DFT results

Within HSE06+D3(BJ)//r2SCAN+rVV10, Ir_2/ML-MoS2 (ML = monolayer) (not reacted with the substrate) (remark: the same calculation in r2SCAN+rVV10 missed its lab check; rests on an intact structure that is metastable against reacting with the surface) is found to have an energy of the heaped or upright form less the flat-lying form of 0.91 eV.